| Formula | Symmetry | Functional | Average net Bader charge per Cs atom [e] | Average net Bader charge per Cd atom [e] | Average net Bader charge per I atom [e] | Average net Bader charge per Cl atom [e] |
|---|---|---|---|---|---|---|
| Cs₂CdI₃Cl | Immm | r²SCAN+rVV10 | 0.83 | 1.02 | -0.65 | -0.73 |